Simulation summary

crystal	system	method	remark	heat of reaction at 298 K (ΔH) [eV]
reaction ScCp2Cl(g) + 10 SiHCl3(g) → ScSi(s) + 6 SiCl4(g) + 3 SiCl2(g) + 5 C2H2(g) + 9/2 H2(g) + HCl(g)	-	ωB97M(2) with measured sublimation enthalpies and rev-vdW-DF2's formation energy of the solid	the same calculation in ωB97M-V missed its lab check	16.89
reaction 2 Ni(iPr-dad)2(g) + 6 Al(CH3)3(g) → Ni2Al3(s) + 3 AlH(CH3)2(g) + 12 CH3CCH(g) + 8 HCN(g) + 41/2 H2(g)	iPr-dad: 1,4-diisopropyl-1,4-diazabutadiene	ωB97M(2) with measured sublimation enthalpies and rev-vdW-DF2's formation energy of the solid	the same calculation in ωB97M-V missed its lab check	35.98
reaction Ti(N(CH3)2)2Cl2(g) + 2 SiH3N(CH3)2(g) → TiSi2(s) + 4 CH3NCH2(g) + 4 H2(g) + 2 HCl(g)	-	ωB97M(2) with measured sublimation enthalpies and rev-vdW-DF2's formation energy of the solid	the same calculation in ωB97M-V missed its lab check	6.26
reaction TaI5(g) + 3/2 [AlI3]2(g) + 7 H2(g) → Al3Ta(s) + 14 HI(g)	-	ωB97M-V with measured sublimation enthalpies and rev-vdW-DF2's formation energy of the solid	this method missed its lab check	11.05
reaction 5 MoO2Br2(g) + 18 SiH3N(CH3)2(g) → Mo5Si3(s) + 18 CH3NCH2(g) + 5 SiBr2(g) + 10 SiO(g) + 36 H2(g)	-	ωB97M(2) with measured sublimation enthalpies and rev-vdW-DF2's formation energy of the solid	the same calculation in ωB97M-V missed its lab check	33.90
the reaction Ir(EtCp)(chd)(g) + 39/2 O3(g) → Ir(s) + C6H6(g) + 7 CO2(g) + 39/2 O2(g) + 11/2 H2O(g)	chd: 1,3-cyclohexadiene	ωB97M-V with measured sublimation enthalpies	this method missed its lab check	-79.51
5 TiF₄ (g) + 13 SiH₃N(CH₃)₂ (g) → Ti₅Si₃ (s) + 13 CH₃NCH₂ (g) + 10 SiF₂ (g) + 26 H₂ (g)	-	CCSD(T) with measured sublimation enthalpies and rev-vdW-DF2's formation energy of the solid	-	25.17
reaction 1/2 [CoCl2]2(g) + 3 SiH3CH3(g) → CoSi2(s) + SiCl2(g) + 9/2 H2(g) + 3 CH3(g)	-	ωB97M-V with measured sublimation enthalpies and rev-vdW-DF2's formation energy of the solid	this method missed its lab check	4.31
the reaction Ni(tmeda)Cl2(g) + 4/7 N2O(g) → Ni(s) + 6/7 tmeda(g) + 2/7 HCN(g) + 4/7 CO(g) + 4/7 N2(g) + 2 HCl(g)	tmeda: tetramethylethylenediamine	CCSD(T) with measured sublimation enthalpies	-	0.72
reaction TaCp(CO)4(g) + 2 SiH4(g) → TaSi2(s) + 5/2 C2H4(g) + 4 CO(g) + 3/2 H2(g)	-	CCSD(T) with measured sublimation enthalpies and rev-vdW-DF2's formation energy of the solid	-	0.34
reaction Cu(P(CH3)3)(acac)(g) + 2.806 Al(CH3)3(g) → CuAl2(s) + 0.8056 Al(acac)(CH3)2(g) + P(CH3)3(g) + 0.4861 CH2CCHCCH(g) + 7/18 CO(g) + 119/24 CH4(g)	acac: acetylacetonate	ωB97M-V with measured sublimation enthalpies and rev-vdW-DF2's formation energy of the solid	this method missed its lab check	-2.11
reaction Rh(Me-amd)(CO)2(g) + O2(g) → Rh(s) + CH3NC(CH3)NCH2(g) + 2 CO2(g) + 1/2 H2(g)	Me-amd: N,N'-dimethylacetamidinate	CCSD(T) with measured sublimation enthalpies	-	-4.21
the reaction Cu(hfac)(cod)(g) + 2/3 [AlH(CH3)2]3(g) → CuAl(s) + Al(hfac)(CH3)2(g) + cod(g) + 2 CH4(g)	cod: 1,5-cyclooctadiene, hfac: hexafluoroacetylacetonate	ωB97M-V with measured sublimation enthalpies and rev-vdW-DF2's formation energy of the solid	this method missed its lab check	-2.76
reaction NiCp(NO)(g) + 2 SiH3CH3(g) → NiSi2(s) + 1/3 CpH(g) + 2/3 C2H2(g) + HCN(g) + CO(g) + 10/3 H2(g) + 2 CH3(g)	-	CCSD(T) with measured sublimation enthalpies and rev-vdW-DF2's formation energy of the solid	-	3.27
reaction Pt(CH3)2(cod)(g) + 11 H2(g) → Pt(s) + 10 CH4(g)	cod: 1,5-cyclooctadiene	ωB97M(2) with measured sublimation enthalpies	the same calculation in ωB97M-V missed its lab check	-9.32
reaction 3 Mo(N(CH3)2)4(g) + SiH3N(CH3)2(g) → Mo3Si(s) + 8 HN(CH3)2(g) + 5 CH3NCH2(g)	-	ωB97M-V with measured sublimation enthalpies and rev-vdW-DF2's formation energy of the solid	this method missed its lab check	-2.99
reaction 11/3 Al(CH3CH(CH2)CH3)3(g) + 1/2 [NiCl2]2(g) → NiAl3(s) + 2/3 AlCl3(g) + 11 CH3C(CH2)CH3(g) + 11/2 H2(g)	-	ωB97M(2) with measured sublimation enthalpies and rev-vdW-DF2's formation energy of the solid	the same calculation in ωB97M-V missed its lab check	3.43
reaction Ru(acac)2(CO)2(g) + 10/3 O3(g) → Ru(s) + 4 CO2(g) + 8 CO(g) + 7 H2(g)	acac: acetylacetonate	CCSD(T) with measured sublimation enthalpies	-	-19.40
reaction Ru(EtCp)2(g) + 5/6 [AlH(CH3)2]3(g) → RuAl(s) + 3/2 AlH2(CH3)(g) + 2 cyclo[C(CHCH3)CHCHCHCH](g) + 7/4 C2H4(g) + 5/2 H2(g)	-	CCSD(T) with measured sublimation enthalpies and rev-vdW-DF2's formation energy of the solid	-	5.49
the reaction Co(acac)2(g) + 4 Zn(C2H5)2(g) → Co(s) + 4 Zn(g) + 2 CH3CCH(g) + 8 C2H4(g) + 4 CO(g) + 7 H2(g)	acac: acetylacetonate	ωB97M-V with measured sublimation enthalpies	this method missed its lab check	15.48
the reaction WH2Cp2(g) + 5 N2H4(g) → W(s) + 10 HCN(g) + 11 H2(g)	-	ωB97M-V with measured sublimation enthalpies	this method missed its lab check	7.05
the reaction 4 Ru(Me-amd)2(CO)2(g) + 3 SiCl4(g) + 10 H2(g) → Ru4Si3(s) + 8 CH3NCCH2(g) + 4 C2H4(g) + 8 CO(g) + 12 HCl(g) + 8 NH3(g)	Me-amd: N,N'-dimethylacetamidinate	ωB97M(2) with measured sublimation enthalpies and rev-vdW-DF2's formation energy of the solid	the same calculation in ωB97M-V missed its lab check	22.53
reaction Cu(hfac)2(g) + 21/8 O2(g) → Cu(s) + 5/2 CF4(g) + 7/4 CO2(g) + 23/4 CO(g) + 2 HF(g)	hfac: hexafluoroacetylacetonate	ωB97M-V with measured sublimation enthalpies	this method missed its lab check	-10.43
the reaction Ni(iPr-amd)2(g) + Al(CH3CH(CH2)CH3)3(g) → NiAl(s) + 2 CH3CH(CH3)NC(CH3)NC(CH3)CH3(g) + 3 CH3C(CH2)CH3(g) + 5/2 H2(g)	iPr-amd: N,N'-diisopropylacetamidinate	ωB97M(2) with measured sublimation enthalpies and rev-vdW-DF2's formation energy of the solid	the same calculation in ωB97M-V missed its lab check	1.64